Computed values

WC predicts that LiIBr2 (P63/mmc) has a mh* (harmonic average over directions) of 1.125 m0, an elastic stiffness constant C11 of 20.00 GPa, an elastic stiffness constant C12 of 7.92 GPa, an elastic stiffness constant C13 of 13.26 GPa and an elastic stiffness constant C33 of 95.99 GPa.